Sr/Zr co-doped CaTiO3 perovskite (1 Sr replacing Ca and 1 Zr replacing Ti per 8 f.u.), one quasi-random cell, stress-free, space group P1, pseudocubic axes a ≤ b ≤ c by PBEsol on r2SCAN+rVV10 geometries (remark: not checked against measurements) → mean O Born charge Z* parallel to a -3.05 e, average O Born charge Z* parallel to b -3.02 e, mean Born effective charge Z*_cc of O -3.01 e